DFT results

* YNiGa4 [Cmcm]: r2SCAN meta-GGA square root of the per-axis mean-square displacement (MSD) of Y at 298 K 0.085 Å, square root of the per-axis mean-square displacement (MSD) of Ni at 298 K 0.080 Å, square root of the per-axis mean-square displacement (MSD) of Ga at 298 K 0.094 Å
* Ba3Fe2WO9 [P63mc]: r2SCAN+U square root of the per-axis mean-square displacement (MSD) of Ba at 298 K 0.082 Å, square root of the per-axis mean-square displacement (MSD) of Fe at 298 K 0.069 Å, square root of the per-axis mean-square displacement (MSD) of W at 298 K 0.061 Å, square root of the per-axis mean-square displacement (MSD) of O at 298 K 0.090 Å
* NiCoCrO4 [P4122]: r2SCAN+U square root of the per-axis mean-square displacement (MSD) of Ni at 298 K 0.064 Å, square root of the per-axis mean-square displacement (MSD) of Co at 298 K 0.068 Å, square root of the per-axis mean-square displacement (MSD) of Cr at 298 K 0.060 Å, square root of the per-axis mean-square displacement (MSD) of O at 298 K 0.071 Å
* AlMoO4 [Cmmm]: r2SCAN+U square root of the per-axis mean-square displacement (MSD) of Al at 298 K 0.061 Å, square root of the per-axis mean-square displacement (MSD) of Mo at 298 K 0.056 Å, square root of the per-axis mean-square displacement (MSD) of O at 298 K 0.067 Å
* NiTi2S4 [C2/m]: r2SCAN meta-GGA square root of the per-axis mean-square displacement (MSD) of Ni at 298 K 0.094 Å, square root of the per-axis mean-square displacement (MSD) of Ti at 298 K 0.082 Å, square root of the per-axis mean-square displacement (MSD) of S at 298 K 0.074 Å
* Y2Pd2O5 [P42/m]: r2SCAN meta-GGA square root of the per-axis mean-square displacement (MSD) of Y at 298 K 0.074 Å, square root of the per-axis mean-square displacement (MSD) of Pd at 298 K 0.063 Å, square root of the per-axis mean-square displacement (MSD) of O at 298 K 0.080 Å
* CuRuF6 [P-1]: r2SCAN meta-GGA square root of the per-axis mean-square displacement (MSD) of Cu at 298 K 0.095 Å, square root of the per-axis mean-square displacement (MSD) of Ru at 298 K 0.085 Å, square root of the per-axis mean-square displacement (MSD) of F at 298 K 0.118 Å
* Rb2NaP [P63/mmc]: r2SCAN+rVV10 square root of the per-axis mean-square displacement (MSD) of Rb at 298 K 0.165 Å, square root of the per-axis mean-square displacement (MSD) of Na at 298 K 0.167 Å, square root of the per-axis mean-square displacement (MSD) of P at 298 K 0.134 Å
* LiGaCl3 [Pnma]: r2SCAN meta-GGA square root of the per-axis mean-square displacement (MSD) of Li at 298 K 0.218 Å, square root of the per-axis mean-square displacement (MSD) of Ga at 298 K 0.132 Å, square root of the per-axis mean-square displacement (MSD) of Cl at 298 K 0.154 Å
* LiRuF6 [R-3]: r2SCAN meta-GGA square root of the per-axis mean-square displacement (MSD) of Li at 298 K 0.143 Å, square root of the per-axis mean-square displacement (MSD) of Ru at 298 K 0.105 Å, square root of the per-axis mean-square displacement (MSD) of F at 298 K 0.139 Å
* AgSH [Aem2]: r2SCAN+rVV10 square root of the per-axis mean-square displacement (MSD) of Ag at 298 K 0.200 Å, square root of the per-axis mean-square displacement (MSD) of H at 298 K 0.274 Å, square root of the per-axis mean-square displacement (MSD) of S at 298 K 0.209 Å
* Cs2B12H12 [Fm-3]: r2SCAN meta-GGA square root of the per-axis mean-square displacement (MSD) of Cs at 298 K 0.170 Å, square root of the per-axis mean-square displacement (MSD) of B at 298 K 0.157 Å, square root of the per-axis mean-square displacement (MSD) of H at 298 K 0.210 Å
* Mg5Se4S [Immm]: r2SCAN meta-GGA square root of the per-axis mean-square displacement (MSD) of Mg at 298 K 0.104 Å, square root of the per-axis mean-square displacement (MSD) of Se at 298 K 0.085 Å, square root of the per-axis mean-square displacement (MSD) of S at 298 K 0.088 Å
* CsRbVS3 [C2/m]: r2SCAN+rVV10 square root of the per-axis mean-square displacement (MSD) of Cs at 298 K 0.156 Å, square root of the per-axis mean-square displacement (MSD) of Rb at 298 K 0.153 Å, square root of the per-axis mean-square displacement (MSD) of V at 298 K 0.117 Å, square root of the per-axis mean-square displacement (MSD) of S at 298 K 0.149 Å
* Hf5ZnSb3 [P63/mcm]: r2SCAN meta-GGA square root of the per-axis mean-square displacement (MSD) of Hf at 298 K 0.070 Å, square root of the per-axis mean-square displacement (MSD) of Zn at 298 K 0.076 Å, square root of the per-axis mean-square displacement (MSD) of Sb at 298 K 0.070 Å
* Li4Sr3Si2N6 [C2/m]: r2SCAN meta-GGA square root of the per-axis mean-square displacement (MSD) of Li at 298 K 0.108 Å, square root of the per-axis mean-square displacement (MSD) of Sr at 298 K 0.097 Å, square root of the per-axis mean-square displacement (MSD) of Si at 298 K 0.062 Å, square root of the per-axis mean-square displacement (MSD) of N at 298 K 0.078 Å
* AgCu2SbSe4 [I-42m]: r2SCAN meta-GGA square root of the per-axis mean-square displacement (MSD) of Ag at 298 K 0.174 Å, square root of the per-axis mean-square displacement (MSD) of Cu at 298 K 0.155 Å, square root of the per-axis mean-square displacement (MSD) of Sb at 298 K 0.108 Å, square root of the per-axis mean-square displacement (MSD) of Se at 298 K 0.125 Å
* Ba4In6O13 [Iba2]: r2SCAN meta-GGA square root of the per-axis mean-square displacement (MSD) of Ba at 298 K 0.087 Å, square root of the per-axis mean-square displacement (MSD) of In at 298 K 0.075 Å, square root of the per-axis mean-square displacement (MSD) of O at 298 K 0.101 Å
* Ca2MgSb2 [Cmc21]: r2SCAN+rVV10 square root of the per-axis mean-square displacement (MSD) of Ca at 298 K 0.132 Å, square root of the per-axis mean-square displacement (MSD) of Mg at 298 K 0.116 Å, square root of the per-axis mean-square displacement (MSD) of Sb at 298 K 0.114 Å
* Rb4CaBr6 [R-3c]: r2SCAN+rVV10 square root of the per-axis mean-square displacement (MSD) of Rb at 298 K 0.172 Å, square root of the per-axis mean-square displacement (MSD) of Ca at 298 K 0.131 Å, square root of the per-axis mean-square displacement (MSD) of Br at 298 K 0.159 Å
* Ti2Pd2InSb [I-42d]: r2SCAN meta-GGA square root of the per-axis mean-square displacement (MSD) of Ti at 298 K 0.075 Å, square root of the per-axis mean-square displacement (MSD) of Pd at 298 K 0.076 Å, square root of the per-axis mean-square displacement (MSD) of In at 298 K 0.077 Å, square root of the per-axis mean-square displacement (MSD) of Sb at 298 K 0.075 Å
* Ba2CoRuO6 [C2/m]: r2SCAN+U square root of the per-axis mean-square displacement (MSD) of Ba at 298 K 0.084 Å, square root of the per-axis mean-square displacement (MSD) of Co at 298 K 0.065 Å, square root of the per-axis mean-square displacement (MSD) of Ru at 298 K 0.058 Å, square root of the per-axis mean-square displacement (MSD) of O at 298 K 0.084 Å
* ThO2 [Fm-3m]: r2SCAN meta-GGA square root of the per-axis mean-square displacement (MSD) of Th at 298 K 0.054 Å, square root of the per-axis mean-square displacement (MSD) of O at 298 K 0.074 Å
* Mn2Ge3O8 [C2/m]: r2SCAN+U square root of the per-axis mean-square displacement (MSD) of Mn at 298 K 0.075 Å, square root of the per-axis mean-square displacement (MSD) of Ge at 298 K 0.061 Å, square root of the per-axis mean-square displacement (MSD) of O at 298 K 0.073 Å
* Ba4PbCl10 [R-3m]: r2SCAN+rVV10 square root of the per-axis mean-square displacement (MSD) of Ba at 298 K 0.116 Å, square root of the per-axis mean-square displacement (MSD) of Pb at 298 K 0.229 Å, square root of the per-axis mean-square displacement (MSD) of Cl at 298 K 0.130 Å
* LiBaPO4 [P31c]: r2SCAN meta-GGA square root of the per-axis mean-square displacement (MSD) of Li at 298 K 0.107 Å, square root of the per-axis mean-square displacement (MSD) of Ba at 298 K 0.095 Å, square root of the per-axis mean-square displacement (MSD) of P at 298 K 0.079 Å, square root of the per-axis mean-square displacement (MSD) of O at 298 K 0.121 Å
* Ag2ScInS4 [I-4]: r2SCAN meta-GGA square root of the per-axis mean-square displacement (MSD) of Ag at 298 K 0.200 Å, square root of the per-axis mean-square displacement (MSD) of Sc at 298 K 0.127 Å, square root of the per-axis mean-square displacement (MSD) of In at 298 K 0.135 Å, square root of the per-axis mean-square displacement (MSD) of S at 298 K 0.142 Å
* B2AsP [P-4m2]: r2SCAN meta-GGA square root of the per-axis mean-square displacement (MSD) of B at 298 K 0.063 Å, square root of the per-axis mean-square displacement (MSD) of As at 298 K 0.052 Å, square root of the per-axis mean-square displacement (MSD) of P at 298 K 0.054 Å
* Ba2LaCu5S6 [C2/m]: r2SCAN meta-GGA square root of the per-axis mean-square displacement (MSD) of Ba at 298 K 0.103 Å, square root of the per-axis mean-square displacement (MSD) of La at 298 K 0.084 Å, square root of the per-axis mean-square displacement (MSD) of Cu at 298 K 0.125 Å, square root of the per-axis mean-square displacement (MSD) of S at 298 K 0.095 Å
* MgCo2SbO6 [R3]: r2SCAN+U square root of the per-axis mean-square displacement (MSD) of Mg at 298 K 0.070 Å, square root of the per-axis mean-square displacement (MSD) of Co at 298 K 0.061 Å, square root of the per-axis mean-square displacement (MSD) of Sb at 298 K 0.053 Å, square root of the per-axis mean-square displacement (MSD) of O at 298 K 0.069 Å
* Cr2O(PO4) [C2/c]: r2SCAN+U square root of the per-axis mean-square displacement (MSD) of Cr at 298 K 0.068 Å, square root of the per-axis mean-square displacement (MSD) of P at 298 K 0.058 Å, square root of the per-axis mean-square displacement (MSD) of O at 298 K 0.087 Å
* Cu2BeGeTe4 [I-4]: r2SCAN+rVV10 square root of the per-axis mean-square displacement (MSD) of Cu at 298 K 0.118 Å, square root of the per-axis mean-square displacement (MSD) of Be at 298 K 0.111 Å, square root of the per-axis mean-square displacement (MSD) of Ge at 298 K 0.095 Å, square root of the per-axis mean-square displacement (MSD) of Te at 298 K 0.096 Å